reaction chd* → cyclo[CH2CHCHCHCHCH]* + H* on Ru(0001) precovered with 2.9 tmm per nm², 1.02 nm² cell, chd: 1,3-cyclohexadiene, tmm: trimethylenemethane
functional: harmonic transition-state theory on r²SCAN+rVV10//rev-vdW-DF2
remark: the same calculation in rev-vdW-DF2 missed its lab check on clean surfaces' barriers; may be too fast, as any rise to the separated fragments isn't counted
log10 of the forward rate constant in s⁻¹ at 200 °C: 6.1
log10 of the forward rate constant in s⁻¹ at 300 °C: 6.7
log10 of the forward rate constant in s⁻¹ at 400 °C: 7.1
log10(reaction probability per collision from the gas) at 300 °C, site blocking by the layer ignored: -5.6

MoCl5* → MoCl4* + Cl* on Mo(321) precovered with 10.8 H/nm², 1.11 nm² cell
functional: harmonic transition-state theory on r²SCAN+rVV10//rev-vdW-DF2
remark: the same calculation in rev-vdW-DF2 missed its lab check on clean surfaces' barriers; it may split as it lands; the saddle has no imaginary mode on a rigid slab; the layer rearranges into a higher form than its reference, and a lower one may exist; may be too fast, as any rise to the separated fragments isn't counted; further bonds break past the saddle
log10 of the forward rate constant in s⁻¹ at 200 °C: 9.9
log10 of the forward rate constant in s⁻¹ at 300 °C: 10.4
log10 of the forward rate constant in s⁻¹ at 400 °C: 10.7

AlCl3* → AlCl2* + Cl* on the Al-terminated Al3Ta(110) surface with 8.6 CH3/nm² preadsorbed, 1.4 nm² cell
functional: harmonic transition-state theory on rev-vdW-DF2
remark: this method missed its lab check on clean surfaces' barriers; an adsorbed state may be short-lived; the layer has a lower arrangement that the search missed; no saddle was found on the path; may be too fast, as any rise to the separated fragments isn't counted
log10 of the forward rate constant in s⁻¹ at 200 °C: -7.2
log10 of the forward rate constant in s⁻¹ at 300 °C: -3.8
log10 of the forward rate constant in s⁻¹ at 400 °C: -1.4

decomposition of SiCl4* to SiCl3* + Cl* over Ni/Si-terminated NiSi(111) in the presence of coadsorbed CO (6.9 nm⁻²), 1.16 nm² cell
functional: harmonic transition-state theory on rev-vdW-DF2
remark: this method missed its lab check on clean surfaces' barriers; the surface itself rearranges; may be too fast, as any rise to the separated fragments isn't counted
log10 of the forward rate constant in s⁻¹ at 200 °C: -5.7
log10 of the forward rate constant in s⁻¹ at 300 °C: -2.6
log10 of the forward rate constant in s⁻¹ at 400 °C: -0.5
log10(reaction probability per collision from the gas) at 300 °C, site blocking by the layer ignored: -14.4

the reaction HMe-amd* → Me-amd* + H* on Co/Si-terminated CoSi2(110), HMe-amd: N,N'-dimethylacetamidine, Me-amd: N,N'-dimethylacetamidinate
functional: harmonic transition-state theory on optB88-vdW//rev-vdW-DF2
remark: the same calculation in rev-vdW-DF2 missed its lab check on barriers
log10 of the forward rate constant in s⁻¹ at 200 °C: 6.1
log10 of the forward rate constant in s⁻¹ at 300 °C: 7.5
log10 of the forward rate constant in s⁻¹ at 400 °C: 8.4
log10 of the reverse reaction rate per site in s⁻¹ at unit coverages and 300 °C: 4.1
log10 of the reactive sticking probability at 300 °C: 0.0

reaction Si(CH3)2(CHCH2)* → Si(CH3)2* + CH2CH* on Al/Cu-terminated θ-CuAl2(101)
functional: harmonic transition-state theory on rev-vdW-DF2
remark: this method missed its lab check on barriers
log10 of the forward rate constant in s⁻¹ at 200 °C: 8.7
log10 of the forward rate constant in s⁻¹ at 300 °C: 9.6
log10 of the forward rate constant in s⁻¹ at 400 °C: 10.2
log10 of the reverse reaction rate per site in s⁻¹ at unit coverages and 300 °C: 9.7

the reaction HCHO* → HCO* + H* on Al-terminated Ni2Al3(10-11)
functional: harmonic transition-state theory on r²SCAN+rVV10//rev-vdW-DF2
remark: the same calculation in rev-vdW-DF2 missed its lab check on barriers; the barrier may be too low, as DFT didn't follow the whole path
log10 of the forward rate constant in s⁻¹ at 200 °C: 5.0
log10 of the forward rate constant in s⁻¹ at 300 °C: 6.5
log10 of the forward rate constant in s⁻¹ at 400 °C: 7.5
log10 of the reverse reaction rate per site in s⁻¹ at unit coverages and 300 °C: 2.1
log10 of the reactive sticking probability at 300 °C: 0.0

CHCCH* → CHC* + CH* on Rh(100)
functional: harmonic transition-state theory on optB88-vdW//rev-vdW-DF2
remark: the same calculation in rev-vdW-DF2 missed its lab check on barriers
log10 of the forward rate constant in s⁻¹ at 200 °C: 3.4
log10 of the forward rate constant in s⁻¹ at 300 °C: 5.1
log10 of the forward rate constant in s⁻¹ at 400 °C: 6.3
log10 of the reverse reaction rate per site in s⁻¹ at unit coverages and 300 °C: -1.3

the reaction MoF6* → MoF5* + F* on Si-terminated Mo3Si(110) precovered with 17.7 Mo per nm², 1.35 nm² cell
functional: harmonic transition-state theory on r²SCAN+rVV10//rev-vdW-DF2
remark: the same calculation in rev-vdW-DF2 missed its lab check on clean surfaces' barriers; it may split as it lands; no saddle, as the path falls straight to the products; may be too fast, as any rise to the separated fragments isn't counted
log10 of the forward rate constant in s⁻¹ at 200 °C: 12.4
log10 of the forward rate constant in s⁻¹ at 300 °C: 12.5
log10 of the forward rate constant in s⁻¹ at 400 °C: 12.5

the reaction Al(CH3CH(CH2)CH3)3* → Al(CH3CH(CH2)CH3)2* + CH3CH(CH2)CH3* on Al/Sc-terminated Al3Sc(111) precovered with 2.0 (MeCp) per nm², 2.03 nm² cell
functional: harmonic transition-state theory on r²SCAN+rVV10//rev-vdW-DF2
remark: the same calculation in rev-vdW-DF2 missed its lab check on clean surfaces' barriers; the surface itself rearranges; may be too fast, as any rise to the separated fragments isn't counted
log10 of the forward rate constant in s⁻¹ at 200 °C: 7.9
log10 of the forward rate constant in s⁻¹ at 300 °C: 8.6
log10 of the forward rate constant in s⁻¹ at 400 °C: 9.1

reaction Ni(CH2CHCH2)(Cp)* → Ni(CH2CHCH2)* + (Cp)* on Si-terminated NiSi2(111) precovered with 5.2 H per nm², 1.15 nm² cell
functional: harmonic transition-state theory on rev-vdW-DF2
remark: this method missed its lab check on clean surfaces' barriers; DFT didn't follow the whole path; may be too fast, as any rise to the separated fragments isn't counted
log10 of the forward rate constant in s⁻¹ at 200 °C: 8.4
log10 of the forward rate constant in s⁻¹ at 300 °C: 9.4
log10 of the forward rate constant in s⁻¹ at 400 °C: 10.1
log10(reaction probability per collision from the gas) at 300 °C, site blocking by the layer ignored: 0.0

reaction Ti(CH3)Cl3* → TiCl3* + CH3* on Si-terminated C54-TiSi2(111) precovered with 8.8 CH3 per nm², 1.36 nm² cell
functional: harmonic transition-state theory on r²SCAN+rVV10//rev-vdW-DF2
remark: the same calculation in rev-vdW-DF2 missed its lab check on clean surfaces' barriers; the surface itself rearranges; an adsorbed state may be short-lived; it may split as it lands; the layer rearranges into a higher form than its reference, and a lower one may exist; may include a further rebuilding of the surface; only an estimate, as no saddle converged; may be too fast, as any rise to the separated fragments isn't counted
log10 of the forward rate constant in s⁻¹ at 200 °C: -11.7
log10 of the forward rate constant in s⁻¹ at 300 °C: -7.7
log10 of the forward rate constant in s⁻¹ at 400 °C: -5.0

the reaction Al(N(CH3)2)3* → Al(N(CH3)2)2* + N(CH3)2* on Al/Ni-terminated NiAl(110) precovered with 12.2 Al per nm², 1.64 nm² cell
functional: harmonic transition-state theory on rev-vdW-DF2
remark: this method missed its lab check on clean surfaces' barriers; may be too fast, as any rise to the separated fragments isn't counted
log10 of the forward rate constant in s⁻¹ at 200 °C: 5.8
log10 of the forward rate constant in s⁻¹ at 300 °C: 6.9
log10 of the forward rate constant in s⁻¹ at 400 °C: 7.7
log10 of the reactive sticking probability at 300 °C: 0.0

the reaction Rh(CH2CHCH2)(CO)2* → Rh(CH2CHCH2)(CO)* + CO* on Al/Rh-terminated RhAl(110) precovered with 4.0 C2H5 per nm², 1.01 nm² cell
functional: harmonic transition-state theory on optB88-vdW//rev-vdW-DF2
remark: the same calculation in rev-vdW-DF2 missed its lab check on clean surfaces' barriers; the layer rearranges into a higher form than its reference, and a lower one may exist; may be too fast, as any rise to the separated fragments isn't counted
log10 of the forward rate constant in s⁻¹ at 200 °C: 11.5
log10 of the forward rate constant in s⁻¹ at 300 °C: 11.7
log10 of the forward rate constant in s⁻¹ at 400 °C: 11.9

the reaction SiH3Cl* → SiH2Cl* + H* on Si-terminated tetragonal MoSi2(112) precovered with 16.9 F per nm², 1.24 nm² cell
functional: harmonic transition-state theory on r²SCAN+rVV10//rev-vdW-DF2
remark: the same calculation in rev-vdW-DF2 missed its lab check on clean surfaces' barriers; the surface itself rearranges; the layer has a lower arrangement that the search missed; the layer rearranges into a higher form than its reference, and a lower one may exist; may include a further rebuilding of the surface
log10 of the forward rate constant in s⁻¹ at 200 °C: -6.1
log10 of the forward rate constant in s⁻¹ at 300 °C: -3.1
log10 of the forward rate constant in s⁻¹ at 400 °C: -1.0

reaction CO* → C* + O* on Si-terminated NbSi2(10-12) precovered with 11.7 O per nm², 1.53 nm² cell
functional: harmonic transition-state theory on rev-vdW-DF2
remark: this method missed its lab check on clean surfaces' barriers; the surface itself rearranges; the layer rearranges into a higher form than its reference, and a lower one may exist; the layer has a lower arrangement that the search missed; may include a further rebuilding of the surface
log10 of the forward rate constant in s⁻¹ at 200 °C: 8.6
log10 of the forward rate constant in s⁻¹ at 300 °C: 9.1
log10 of the forward rate constant in s⁻¹ at 400 °C: 9.5

loss of one H atom from adsorbed CH3CH2CH to the Si/Ti-terminated Ti5Si3(0001) surface, leaving CH3CH2C* and H*
functional: harmonic transition-state theory on optB88-vdW//rev-vdW-DF2
remark: the same calculation in rev-vdW-DF2 missed its lab check on barriers; the program warned about an electronic state
log10 of the forward rate constant in s⁻¹ at 200 °C: 8.6
log10 of the forward rate constant in s⁻¹ at 300 °C: 9.4
log10 of the forward rate constant in s⁻¹ at 400 °C: 9.9
log10 of the reverse reaction rate per site in s⁻¹ at unit coverages and 300 °C: -0.7

reaction Ir(hfac)(CO)2* → Ir(hfac)(CO)* + CO* on Ir(111) precovered with 1.2 hfac per nm², 1.61 nm² cell, hfac: hexafluoroacetylacetonate
functional: harmonic transition-state theory on r²SCAN+rVV10//rev-vdW-DF2
remark: the same calculation in rev-vdW-DF2 missed its lab check on clean surfaces' barriers; may be too fast, as any rise to the separated fragments isn't counted
log10 of the forward rate constant in s⁻¹ at 200 °C: 10.8
log10 of the forward rate constant in s⁻¹ at 300 °C: 11.0
log10 of the forward rate constant in s⁻¹ at 400 °C: 11.2
log10(reaction probability per collision from the gas) at 300 °C, site blocking by the layer ignored: 0.0

SiHCl3* → SiCl3* + H* on Ta-precovered, Si-terminated TaSi2(10-12) (17.7 Ta/nm²), 1.53 nm² cell
functional: harmonic transition-state theory on rev-vdW-DF2
remark: this method missed its lab check on clean surfaces' barriers; an adsorbed state may be short-lived; it may split as it lands; the layer has a lower arrangement that the search missed; the surface itself rearranges; the path may rise further; only an estimate, as no saddle converged; may be too fast, as any rise to the separated fragments isn't counted
log10 of the forward rate constant in s⁻¹ at 200 °C: 9.2
log10 of the forward rate constant in s⁻¹ at 300 °C: 9.7
log10 of the forward rate constant in s⁻¹ at 400 °C: 10.1

the reaction CH3NH2* → CH3* + NH2* on Al-terminated D023-ZrAl3(110)
functional: harmonic transition-state theory on RPBE//rev-vdW-DF2
log10 of the forward rate constant in s⁻¹ at 200 °C: -2.2
log10 of the forward rate constant in s⁻¹ at 300 °C: 0.7
log10 of the forward rate constant in s⁻¹ at 400 °C: 2.7
log10 of the reverse reaction rate per site in s⁻¹ at unit coverages and 300 °C: -10.5
log10 of the reactive sticking probability at 300 °C: -10.7

H abstraction from adsorbed AlH2(N(CH3)3), giving AlH(N(CH3)3)* + H*, on Al/Ru-terminated RuAl(110)
functional: harmonic transition-state theory on optB88-vdW//rev-vdW-DF2
remark: the same calculation in rev-vdW-DF2 missed its lab check on barriers
log10 of the forward rate constant in s⁻¹ at 200 °C: 13.0
log10 of the forward rate constant in s⁻¹ at 300 °C: 13.1
log10 of the forward rate constant in s⁻¹ at 400 °C: 13.1
log10 of the reverse reaction rate per site in s⁻¹ at unit coverages and 300 °C: 12.8

the reaction Zr(cyclo[C(CH2)CHCHCHCH])(CH3O)(MeCp)(CH3)* → Zr(CH3O)(MeCp)(CH3)* + cyclo[C(CH2)CHCHCHCH]* on Si-terminated ZrSi2(021) (axes c < a < b)
functional: harmonic transition-state theory on RPBE//rev-vdW-DF2
log10 of the forward rate constant in s⁻¹ at 200 °C: -4.4
log10 of the forward rate constant in s⁻¹ at 300 °C: -1.3
log10 of the forward rate constant in s⁻¹ at 400 °C: 0.8
log10 of the reverse reaction rate per site in s⁻¹ at unit coverages and 300 °C: -0.1

CH3C(O)O(ads) → CH2C(O)O(ads) + H(ads) on the Pt(111) surface
functional: harmonic transition-state theory on optB88-vdW//rev-vdW-DF2
remark: the same calculation in rev-vdW-DF2 missed its lab check on barriers
log10 of the forward rate constant in s⁻¹ at 200 °C: -3.1
log10 of the forward rate constant in s⁻¹ at 300 °C: -0.5
log10 of the forward rate constant in s⁻¹ at 400 °C: 1.4
log10 of the reverse reaction rate per site in s⁻¹ at unit coverages and 300 °C: 5.6

rearrangement of Hf(NH2)Cl4* into Hf(HCl)(NH)Cl3* on the Hf/N termination of HfN(100)
functional: harmonic transition-state theory on optB88-vdW//rev-vdW-DF2
remark: the same calculation in rev-vdW-DF2 missed its lab check on barriers; no saddle was found on the path
log10 of the forward rate constant in s⁻¹ at 200 °C: -3.8
log10 of the forward rate constant in s⁻¹ at 300 °C: -0.5
log10 of the forward rate constant in s⁻¹ at 400 °C: 1.8

isomerization of adsorbed cyclo[C(CF3)CHC(CF3)OSiO] to adsorbed SiOC(CF3)(CHC(CF3)(O)) on the (111) facet of Cu
functional: harmonic transition-state theory on optB88-vdW//rev-vdW-DF2
remark: the same calculation in rev-vdW-DF2 missed its lab check on barriers; only an estimate, as no saddle converged
log10 of the forward rate constant in s⁻¹ at 200 °C: 3.0
log10 of the forward rate constant in s⁻¹ at 300 °C: 4.7
log10 of the forward rate constant in s⁻¹ at 400 °C: 6.0
log10 kr (s⁻¹) for the reverse reaction at 300 °C: 13.1

splitting of adsorbed SiBr2Cl2 into adsorbed SiBr2Cl and one chlorine adatom on the silicon-terminated (210) face of HfSi (axis lengths b < c < a)
functional: harmonic transition-state theory on optB88-vdW//rev-vdW-DF2
remark: the same calculation in rev-vdW-DF2 missed its lab check on barriers; the saddle is mainly another motion than the bond's breaking
log10 of the forward rate constant in s⁻¹ at 200 °C: 9.7
log10 of the forward rate constant in s⁻¹ at 300 °C: 10.2
log10 of the forward rate constant in s⁻¹ at 400 °C: 10.5
log10 of the reverse reaction rate per site in s⁻¹ at unit coverages and 300 °C: -11.2
log10 of the reactive sticking probability at 300 °C: 0.0

AlH* dissociation to Al* and H* on the Ni(111) surface
functional: harmonic transition-state theory on r²SCAN+rVV10//rev-vdW-DF2
remark: the same calculation in rev-vdW-DF2 missed its lab check on barriers; the saddle is mainly another motion than the bond's breaking
log10 of the forward rate constant in s⁻¹ at 200 °C: 5.5
log10 of the forward rate constant in s⁻¹ at 300 °C: 6.8
log10 of the forward rate constant in s⁻¹ at 400 °C: 7.7
log10 of the reverse reaction rate per site in s⁻¹ at unit coverages and 300 °C: 6.5

decomposition of Si2H6* to SiH3SiH2* + H* over Co/Si-terminated CoSi(100) in the presence of coadsorbed PF3 (4.3 nm⁻²), 1.17 nm² cell
functional: harmonic transition-state theory on optB88-vdW//rev-vdW-DF2
remark: the same calculation in rev-vdW-DF2 missed its lab check on clean surfaces' barriers
log10 of the forward rate constant in s⁻¹ at 200 °C: 10.6
log10 of the forward rate constant in s⁻¹ at 300 °C: 10.9
log10 of the forward rate constant in s⁻¹ at 400 °C: 11.2
log10 of the reverse reaction rate per site in s⁻¹ at unit coverages and 300 °C: 13.1
log10(reaction probability per collision from the gas) at 300 °C, site blocking by the layer ignored: 0.0